Simulation summary

| Formula | System | Method | Remark | Result |
|---|---|---|---|---|
| Si(100)-(2×1):H, one H per surface dimer atom | reaction Si-H* + HfCl4 → Si-Cl* + HfHCl3 (ligand's swap with surface hydrogen), surface supercell of 1.18 nm² | ωB97M-V//r²SCAN+rVV10 | not checked against measurements | adsorption energy before reaction (negative if bound) -0.55 eV; reaction energy (from the separated reactants to the separated products) 1.08 eV; reaction energy (from the separated reactants to the adsorbed products, before desorption) 0.34 eV; desorption energy of the gaseous product 0.74 eV |
| α-cristobalite SiO2(101) with 4.9 single silanols per nm² | reaction O-SiHCl2* + H → O-SiHCl* + HCl (ligand's removal by a hydrogen atom; following O-H* + SiHCl3 → O-SiHCl2* + HCl; the grafted Si is bonded to one O of the surface), 1.63 nm² cell | rev-vdW-DF2//r²SCAN+rVV10 | not checked against measurements; no other adsorption site was searched | adsorption energy before reaction (negative if bound) -0.07 eV |